## Au2Ga2Se3Te (space group C2)
DFT-HSE06 results
calculated energy gap: 0.82 eV

## CaMgS2 (space group P4/mmm), +1.2% isotropic strain within the (001) plane
DFT (LDA) results
elastic strain energy: 2.681 meV atom⁻¹
mean in-plane normal stress in the tension-positive convention: 1.973 GPa